First-principles data

Q: What does N12 give for L12 CuAu₃?
A: The DOS within ~0.4 eV of E_F is 0.284 states/eV per atom.